## clean Ru(101̄0) surface after uptake of 1.1 H atoms/nm², surface unit cell of 0.92 nm²
r2SCAN+rVV10 results
remark: r2SCAN+rVV10's magnetism here may be an artefact
n_bb,broken per simulation cell: 0

## amorphous In-Ga-Zn-O (In:Ga:Zn = 2:3:1), Ga atom (with a share of the trapped electrons; neighbours O at 1.85, 1.90 and 1.93 Å; nearest metal Ga at 2.44 Å; 1.69 Å from the defect) at an O vacancy (charge 0; the missing O was bonded to 1 In and 2 Ga; nearest metals Ga at 1.7 Å, Ga at 1.8 Å, In at 2.6 Å, In at 3.2 Å and Zn at 3.5 Å)
LAK on r2SCAN geometries results
remark: such values missed their lab check; a learned potential made the glass
quadrupole interaction constant C_Q of the ⁷¹Ga nucleus: -14.5 MHz
η_Q: 0.77

## hydroxylated monoclinic HfO₂(1̄11) with terminal and bridging OH densities of 2.3 and 2.3 nm⁻² respectively, band of the Hf-O stretch of OH bonded to two Hf (mixed with the bend of OH bonded to two Hf; antisymmetric Hf-O stretch of O bonded to four Hf; the lower in wavenumber of 2 such; one mode per cell) at the reacting site before the step O-H* + O-Hf(OH)3* → (O)2Hf(OH)2* + H2O (earlier: HfCl4 binds at O-H and loses Cl as HCl, then H2O replaces the grafted group's Cl with OH, releasing HCl (three times)), 1.3 nm² supercell
GGA-PBEsol results
remark: not checked against measurements; less sure, as it couples to atoms that were held
absolute IR intensity A per cell (E-field perpendicular to the surface): 1.7 km/mol

## GaP (gallium phosphide), P vacancy, μ_tot(q = +3) = 0 μB, μ_tot(q = +2) = 1 μB
HISS results
remark: one charge is never the lowest (negative U); such values missed their lab check
Franck–Condon shift d_FC in charge state +3, from the geometry of charge state +2: 0.46 eV
Huang–Rhys factor S for relaxation in charge state +3 from the geometry of charge state +2: 29
effective phonon energy at charge +3, +3/+2 configuration coordinate: 15 meV
Franck–Condon shift d_FC in charge state +2, from the geometry of charge state +3: 0.35 eV
Huang–Rhys factor S for relaxation in charge state +2 from the geometry of charge state +3: 24
effective phonon energy at charge +2, +3/+2 configuration coordinate: 14 meV

## Ni replacing Co at the Σ5 (310) symmetric tilt boundary about [001] in fluorite-structured CoSi₂, solute swapped for a Co atom 1.2 Å from the plane of the boundary, one per 0.89 nm² of boundary area
r²SCAN results
remark: not checked against measurements
energy of the segregated solute minus that of the solute on a substitutional site in bulk CoSi₂: 0.11 eV

## pristine Si(001)(2×1), band of the scissor of GeH2 bonded to C and Si (mixed with the rock of CH3 bonded to Ge; one mode per cell) at the reacting site after the step GeH3CH3(g) → GeH2CH3* + H* (at the two atoms of one dimer (bare Si and bare Si)), 2.4 nm² supercell
rev-vdW-DF2 results
remark: the product may have lower forms
ν̃_harm: 836 cm⁻¹

## low quartz (silica), Hf–B defect pair (Hf_Si–B_Si), global-minimum configuration found for each charge state
DD-r2SCAN results
remark: the supercell may bias an open shell's anisotropy; not checked against measurements
algebraically smallest eigenvalue of P_ij, the elastic dipole tensor, in the 0 charge state (positive if the crystal expands): -8.3 eV
intermediate eigenvalue of the elastic dipole tensor in charge state 0 (positive for lattice expansion): 2.1 eV
largest principal value of the elastic dipole tensor in charge state 0 (positive for lattice expansion): 8.3 eV

## reaction H₂* + F* → HF* + H* on Mo(321) precovered with 10.8 F per nm², 1.11 nm² surface supercell
harmonic transition-state theory on rev-vdW-DF2 results
remark: this method missed its lab check on clean surfaces' barriers
200 °C forward rate constant per site at unit coverages, log10(k/s⁻¹): 0.8
300 °C forward rate constant per site at unit coverages, log10(k/s⁻¹): 2.4
400 °C forward rate constant per site at unit coverages, log10(k/s⁻¹): 3.5
lg(k_rev/s⁻¹) at 300 °C, site-normalised, unit coverages: 6.8

## a single Ti adatom at a B step (with a triangular microfacet) of Cu(111)
r2SCAN+rVV10 results
remark: this method missed its lab check on barriers
upper-terrace diffusion barrier (hopping): 0.020 eV
step-edge diffusion barrier (hopping along the step's foot): 0.245 eV
barrier for adatom descent by rolling over the step edge, from the upper-edge site: 0.793 eV
ES barrier for descent by hopping, E_saddle(step) − E_saddle(terrace): 0.772 eV
step-down diffusion barrier via atomic exchange, relative to the upper-edge site: 0.212 eV
ES barrier for descent by exchange, E_saddle(step) − E_saddle(terrace): 0.192 eV

## an O vacancy with 2 N in place of 2 O beside it near the interface of monoclinic HfO2(001) on amorphous SiO2, 0.7 Å into the monoclinic HfO2 from interface 1
HISS results
remark: one site in one model; shallow levels aren't counted; involves a charge at which two N have bonded as N2 or its anion; the defect moves or rebonds away from this site; a nearby site is lower; a lower state of another sort isn't counted; includes a wider rearrangement of the stack; a more oxidized form may be more stable
lowest-energy charge state with the Fermi level at the valence-band maximum of monoclinic HfO₂: 6 e
stable charge with the Fermi level at the CBM of monoclinic HfO₂: -2 e

## intermediate of the gas-phase oxidative addition Ir(C2H4)Cp + CH4 → IrH(C2H4)(CH3)Cp, singlet state, old and new bonds both present
ωB97X-D3(BJ) results
interatomic distance R(C-H) for the bond cleaved during the reaction: 1.16 Å
C-H Mayer bond order (bond broken by the reaction): 0.79
Ir-C bond distance (bond that forms during the reaction): 2.48 Å
Ir-C Mayer bond order (bond formed by the reaction): 0.25
Ir-H bond distance (bond that forms during the reaction): 1.83 Å
Ir-H Mayer bond order (bond formed by the reaction): 0.23

## TiO₂ (anatase, 16 f.u.) with Ti partially replaced by 1 Sr and 2 Ta, lowest-energy configuration found, zero stress
HSE06 on r2SCAN+rVV10 geometries results
remark: the same calculation in r2SCAN+rVV10 missed its lab check; the rutile cell can't hold a distortion that may lower it; these methods wrongly put other TiO2 phases below rutile
E − E_rutile: -106.8 meV per formula unit

## MgO (magnesium oxide), Ti–B defect pair (Ti_Mg–B_Mg), charge +2, spin 1/2, about C1 symmetry, nucleus: B with 3 O at 1.40 Å and 3 Mg at 2.43 Å, part of the defect, 3.67 Å from the atom with the most spin
DD-PBE0 on HSE06 geometries results
isotropic ¹¹B hyperfine coupling constant: 0.02 MHz
b(¹¹B) (A∥ = a + 2b): 0.50 MHz
boron-11 quadrupole coupling constant (QCC): 3.61 MHz
net unpaired spin inside the atomic Voronoi polyhedron: 0.000 electrons

## adsorbate-free β-Ga₂O₃(010), reaction Ga* + 3 HCl(g) + 2 PEt3(g) → Ga vacancy holding 3 H + GaCl3(PEt3)2(g) at a top Ga atom (originally bonded to 3 O), surface unit cell of 1.37 nm²
HSE06-D3(BJ)//r2SCAN+rVV10 results
remark: not checked against measurements; the surface is metastable, as it has a lower form
energy change of the overall reaction per etched atom: -6.46 eV

## gas-phase ligand exchange Ir(Me-amd)(CO)2 + AlH3 → IrH(CO)2 + AlH2(Me-amd), Me-amd: N,N'-dimethylacetamidinate
transition-state theory with Eckart tunneling on PBE0-D3(BJ)//ωB97X-D3(BJ) results
remark: not checked against measurements; in ωB97M-V at 300 °C it's limited by collisions, so only an upper bound; one step's saddle wasn't found in DFT; part of the path wasn't followed, so the barrier may be higher; overstated, as the saddle lies below the reactants; the pair may be trapped as a complex
log₁₀ of the rate coefficient in cm³ molecule⁻¹ s⁻¹ at 100 °C in the high-pressure limit: -9.4
log₁₀ of the rate coefficient in cm³ molecule⁻¹ s⁻¹ at 200 °C in the high-pressure limit: -9.3
log₁₀ of the rate coefficient in cm³ molecule⁻¹ s⁻¹ at 300 °C in the high-pressure limit: -9.3
log₁₀ of the rate coefficient in cm³ molecule⁻¹ s⁻¹ at 400 °C in the high-pressure limit: -9.2

## N_Si + H near the Si₃N₄/Si(001) interface, in the silicon, 4.3 Å away from interface 1
r²SCAN results
remark: one site in one model; shallow levels aren't counted; the passivant doesn't stay bonded at the defect
single stable charge state over the full range of E_F in the Si gap: 0.00 e

## 2H-MoS2 in P63/mmc, N on S's site next to Ti on Mo's site, 2H polytype, at the measured lattice, charge -1, Cs symmetry, local vibrational mode: the 5th highest of 5, mostly of atoms other than the defect's N, in a phonon gap
r²SCAN results
mode kinetic energy fraction on the top contributor of 3 nearby S atoms: 0.34
kinetic energy fraction of the mode localized on a Mo neighbor at 1.98 Å from the defect N: 0.14
kinetic energy fraction of the mode localized on a Mo neighbor at 1.99 Å from the defect N: 0.14
squared amplitude of the normalised mass-weighted eigenvector on a nearby S atom (2nd largest value among 3 such atoms): 0.07
fraction of the mode's kinetic energy on a nearby S atom (3rd largest contribution among 3 such atoms): 0.06
kinetic energy fraction of the mode localized on a Ti neighbor at 1.96 Å from the defect N: 0.04

## amorphous In-Ga-Zn-O (In:Ga:Zn = 1:3:6), O atom (bonded to 3 Zn; 3.09 Å from the defect) at an O vacancy holding one H (charge +1; as H on metal; the missing O was bonded to 1 Ga and 3 Zn; nearest metals Zn at 1.8 Å, Zn at 1.8 Å, Zn at 2.7 Å, Zn at 2.9 Å and Ga at 2.9 Å)
HSE06 on r2SCAN geometries results
remark: such values missed their lab check; a learned potential made the glass; includes a lasting rearrangement of the glass
¹⁷O C_Q: 5.65 MHz

## amorphous SiC:H dielectric whose H atomic fraction is 42% (represented by Si₄₀C₄₄H₆₀), reaction Si-Si + HBr → Si-Br + H-Si of one molecule with one Si-Si bond, at one 2.31 Å bond picked as typical, with the attacked Si bonded to 1 H, 2 C and 1 Si, and the leaving Si to 2 C and 2 Si at angles of 103°, 113° and 114° to the bond, with the molecule beside it, before it reacts
r2SCAN+rVV10 results
remark: the glass is a bond-switching model
Si–Si distance between the attacked center and the leaving atom: 2.30 Å
separation between the Si under attack and the incoming molecule's Br: 3.65 Å
distance d(Br–H) between the molecule's Br and the H being transferred: 1.46 Å
Si(leaving)–H(transferred) distance: 3.89 Å

## MoBr* → Mo* + Br* on Si-terminated Mo₃Si(110) with 14.8 Si/nm² preadsorbed, 1.35 nm² surface supercell
rev-vdW-DF2 results
remark: this method missed its lab check on clean surfaces' barriers; the layer has a lower arrangement that the search missed; the surface itself rearranges; the layer rearranges into a higher form than its reference, and a lower one may exist; the top lies below the separated reactants or products
coverage-induced shift of the transition-state energy from its clean-surface value, both relative to the gas phase: -0.52 eV

## a-InGaZnO₄ terminated by OH at an areal density of 6.9 nm⁻², band of the Ga-O stretch of OH bonded to Ga (one mode per cell) at the reacting site before the step O-SiH2(NEt2)* + H2O → O-SiH2(OH)* + HNEt2 (earlier: SiH2(NEt2)2 binds at O-H and loses NEt2 as HNEt2), 1.2 nm² supercell
GGA-PBEsol results
remark: one small patch, and a learned potential made the glass
d_avg of the bonds involved in the stretching mode: 1.832 Å

## β-Si3N4(0001) with 6.0 NH2 and 6.0 NH per nm², band of the free N-H stretch of hydrogen-bonded NH2 bonded to Hf and Si (the higher in wavenumber of 2 such; one mode per cell) at the reacting site before the step N-H* + N-Hf(NH2)3* → (N)2Hf(NH2)2* + NH3 (earlier: HfCl4 binds at N-H and loses Cl as HCl, then NH3 replaces the grafted group's Cl with NH2, releasing HCl (three times)), 1.5 nm² cell
rev-vdW-DF2 results
d_avg of the bonds involved in the stretching mode: 1.021 Å

## amorphous indium silicon oxide (In:Si = 14:1 in atomic ratio) with interstitial hydrogen, 152-atom model no. 3
r²SCAN results
remark: a learned potential made the glass; not checked against measurements
all-O-site mean energy relative to the global minimum found, q = +1: 0.87 eV
spread (standard deviation) of the site energies over all O sites, charge state +1: 0.43 eV

## wurtzite AlN in P63mc, Ca on Al's site next to Zn on Al's site, charge 0, spin 1, about C1 symmetry, nucleus: N with 2 Al at 1.86 Å, 1 Zn at 2.04 Å and 1 Ca at 2.20 Å, 3.8 Å from the atom with the most spin
PBEsol on HSE06 geometries results
isotropic part of the nitrogen-14 hyperfine tensor: 7.69 MHz
nitrogen-14 anisotropic hyperfine parameter (A∥ − a)/2: 11.4 MHz
e²Qq/h (¹⁴N): 3.58 MHz
net unpaired spin inside the atomic Voronoi polyhedron: 0.558 electrons

## amorphous indium-zinc oxide (5:1 In:Zn), O atom (bonded to 4 In at 2.14 to 2.31 Å), undefected host, quenched structure no. 7
LAK on r2SCAN geometries results
remark: such values missed their lab check; a learned potential made the glass
¹⁷O C_Q: 1.91 MHz

## As₂Se₃ (arsenic triselenide) in C2/m, vanadium replacing As, Wyckoff position 4i, 6-fold coordinated by Se, average bond length 2.68 Å
DD-RSH-CAM results
closest vanadium–selenium distance, charge state 0: 2.56 Å
V off-site displacement, q = 0: 0.15 Å
closest vanadium–selenium distance, charge state -1: 2.63 Å
V off-site displacement, q = -1: 0.15 Å

## reaction Sc(Me-amd)3* → Sc(Me-amd)2* + Me-amd* on Al/Sc-terminated Al3Sc(111) precovered with 3.4 C2H5 per nm², 2.03 nm² cell, Me-amd: N,N'-dimethylacetamidinate
rev-vdW-DF2 results
remark: the saddle has no imaginary mode on a rigid slab
scandium-nitrogen distance in the activated complex (bond being broken): 2.67 Å
Bader charge on the adsorbate in the transition state (net): -0.68 e
E_ZPE(TS) − E_ZPE(IS): 0.02 eV

## clean Si₀.₇₅Ge₀.₂₅(001)-2×1, band of the antisymmetric deformation of SiH3 bonded to Si (2 modes per cell) at the reacting site after the step SiH4(g) → SiH3* + H* (at the two atoms of one dimer (bare Si and bare Si)), 2.4 nm² supercell
GGA-PBEsol results
remark: not checked against measurements; the product may have lower forms
absolute IR intensity A per cell (E-field perpendicular to the surface): 2.8 km/mol

## amorphous indium-gallium oxide (1:5 In:Ga), O atom (bonded to 3 Ga; 3.41 Å from the defect) at an O vacancy (charge 0; the missing O was bonded to 3 Ga; nearest metals Ga at 1.4 Å, Ga at 1.7 Å, Ga at 2.8 Å, Ga at 3.1 Å and Ga at 3.3 Å)
HSE06 on r2SCAN geometries results
remark: such values missed their lab check; a learned potential made the glass; includes a lasting rearrangement of the glass
¹⁷O C_Q: 3.55 MHz

## interstitial H near the interface of orthorhombic Hf0.5Zr0.5O2(100) on amorphous Al2O3, 6.4 Å into the orthorhombic Hf0.5Zr0.5O2 from interface 1, bonded to 1 O at charge +1, bonded to 1 Hf + 2 Zr at charge -1, Fermi level at the VBM of orthorhombic Hf0.5Zr0.5O2, against H2 molecules
HISS results
remark: one site in one model; the H stays a proton, with its electrons on the stack's own atoms; not checked against measurements
formation energy of the defect with charge q = 0: 2.68 eV

## SiF₄ adsorbed on the clean GaN(101̄0) surface, associative (non-dissociative) adsorption at 1.01 nm⁻²
ωB97M-V//r2SCAN+rVV10 results
remark: not checked against measurements; partly dissociated, with a bond stretched by over 18%
energy of adsorption, negative when adsorption is favorable: -2.52 eV

## surface reaction HCOOH_ads → HCOO_ads + H_ads on Rh(211) with 2.8 × 10¹⁴ cm⁻² of preadsorbed CH₂CHCH₂, 1.07 nm² surface supercell
harmonic transition-state theory on optB88-vdW//rev-vdW-DF2 results
remark: the same calculation in rev-vdW-DF2 missed its lab check on clean surfaces' barriers; any barrier to entering the layer is left out
log10 of the reactive sticking probability at 300 °C, assuming no blocking by the layer: 0.0